Calculated properties

compound  case  functional  remark  Gibbs free energy of activation ΔG‡ at 25 °C for the greatest climb from the reactants or any previously reached minimum [kJ/mol]
aqueous cleavage of the Si-N bond of SiH2(NH2)-NHSiH3 (a cluster model of hydrogen-rich nitride or polysilazane) by F⁻  3 added explicit waters, c(etchant) = 1 mol/L, associative path instead of the lowest path located  ωB97M-V/SMD//B3LYP-D4  this method missed its lab check; rough, as a constrained structure stands in for a saddle; ωB97M-V's Si-N barriers are far below those from measured etch rates  69.5